{"compound": "AsI3", "space_group": "R-3", "method": "PBEsol+D3(BJ)", "hole eff. mass (directional harmonic avg.) [m_e]": 1.165}